Calculated properties

- monoclinic RuPdNi<sub>2</sub>Ge<sub>4</sub> [Pm, #6]: DFT-LDA enthalpy of formation -0.37 eV atom⁻¹